Computed values

Compound & Case & Functional & Remark & s-orbital spin population in the atom's PAW sphere [electrons] & Atomic p spin population (PAW sphere) [electrons] & Local d spin magnetization in the PAW sphere [electrons] \\
\hline
amorphous InGaZnO4 of low density (5.24 g/cm³) & Zn atom (neighbours O at 1.97, 2.02, 2.04 and 2.09 Å; H at 1.74 Å; nearest metal In at 2.99 Å; 1.74 Å from the defect) at interstitial H (charge 0; as H on metal; nearest metals Zn at 1.7 Å, Zn at 2.3 Å, Zn at 2.9 Å, Ga at 3.1 Å and In at 3.4 Å) & LAK on r2SCAN geometries & a learned potential made the glass; this form is never the stable one in HSE06 & -0.001 & 0.008 & 0.081 \\